Calculated properties

Formula	System	Functional	Remark	Initial-state O 1s core-level binding energy shift relative to the O average in the defect-free film [eV]	Initial-state O 1s core-level binding energy shift relative to the same atom in the defect-free structure [eV]
amorphous form of InGaZnO4	O atom (bonded to 1 In and 2 Zn; 2.99 Å from the defect) at an O vacancy holding one H (charge +1; as H on metal; the missing O was bonded to 2 Ga and 2 Zn; nearest metals Zn at 1.7 Å, Ga at 1.7 Å, Ga at 2.3 Å, Zn at 2.6 Å and Zn at 3.6 Å)	r2SCAN	not checked against measurements; a learned potential made the glass; without the cell's charged background, about 0.2 eV higher per unit of positive charge; with the core hole its sign may differ	-0.68	-0.11